| compound | system | functional | remark | interstitial segregation energy from bulk NiAl at the lowest-energy segregation site (negative if exothermic) [eV] |
|---|---|---|---|---|
| interstitial O at the Σ3 (111)[1-10] symmetric tilt grain boundary in CsCl-type NiAl | one solute atom per 0.57 nm² | GGA-PBEsol | not checked against measurements | -1.32 |